{"formula": "Ni2CuSi", "sg": "I4/mmm", "case": "(114) surface, no spin", "xc": "DFT (PBEsol)", "work function φ [eV]": 4.9}
{"formula": "HoPd2Sn", "sg": "Fm-3m", "xc": "DFT (r2SCAN)", "G-modulus [GPa]": 27, "modulus of elasticity in tension [GPa]": 75}
{"formula": "Cs2Cd2O3", "sg": "P21/c", "xc": "r²SCANh", "magnetization M [μ_B/atom]": 0.0}
{"formula": "GaMg2Lu3Ge2O12 (001)", "sg": "I4_1/a, no. 88", "xc": "DFT (r2SCAN)", "γ_surf [J/m^2]": 1.4}
{"formula": "Cu3Ba", "sg": "R-3m, no. 166", "xc": "DFT (r2SCAN)", "crystallographic density Dx [g/cm3]": 6.38, "atomization energy per atom [eV/atom]": 3.46, "N(EF) [per eV per atom]": 0.407}
{"formula": "La2KPTe2", "sg": "P-3m1, no. 164", "xc": "r²SCAN+rVV10", "magnetization M [μ_B/atom]": 0.0}
{"formula": "Ca2PbZrO6", "sg": "P21/c", "xc": "DFT (r2SCAN)", "crystallographic density Dx [g/cm3]": 5.94, "energy relative to the most stable decomposition products [meV per atom]": 13, "atomization energy per atom [eV/atom]": 5.74}
{"formula": "In2CaI4", "sg": "Pnma, no. 62", "xc": "hybrid DFT (HSE06)", "calculated minimum direct band gap [eV]": 2.91, "bandgap calculated with spin–orbit coupling (SOC) [eV]": 2.60}
{"formula": "Ca9W2O9", "sg": "I4/mmm", "xc": "DFT (r2SCAN)", "crystallographic density Dx [g/cm3]": 5.15, "energy relative to the most stable decomposition products [meV per atom]": 124, "atomization energy per atom [eV/atom]": 5.79, "N(EF) [per eV per atom]": 0.10}
{"formula": "WB6O12", "sg": "R-3", "xc": "r²SCAN, with faces that a learned potential relaxed and DFT didn't", "nanoparticle formation energy ΔEf at a size of 5 nm, using slab models relaxed only with a machine-learned interatomic potential [eV/atom]": -2.390}
{"formula": "K2Bi(BO3)(CO3)", "sg": "R-3m", "xc": "r²SCAN+rVV10", "crystallographic density Dx [g/cm3]": 4.31, "energy relative to the most stable decomposition products [meV per atom]": 34, "atomization energy per atom [eV/atom]": 5.17}
{"formula": "Sn6HgAs2", "sg": "Fd-3m, no. 227", "xc": "DFT (r2SCAN)", "calculated band gap Eg [eV]": 0.7}
{"formula": "Na3BiO4", "sg": "P2/c", "xc": "an optimally tuned hybrid (PBE-based, with a spin-orbit correction)", "calculated difference between the minimum direct gap and the fundamental gap with the optimally tuned hybrid functional [eV]": 0.15}
{"formula": "kravtsovite (Ag2PdS)", "case": "(310) surface plane", "xc": "DFT (r2SCAN)", "γ_surf [J/m^2]": 0.7}
{"formula": "Ir2Os (0001)", "sg": "P-3m1, no. 164", "xc": "RPBE", "RPBE ΔE_ads(*N) [eV]": 0.39, "RPBE ΔE_ads(*O) [eV]": 1.14, "DFT-RPBE ΔΔE_ads(N − O) [eV]": -0.75}
{"formula": "Mn2Y2O7", "sg": "Fd-3m, no. 227", "xc": "hybrid DFT (HSE06)", "calculated band gap Eg [eV]": 2.8}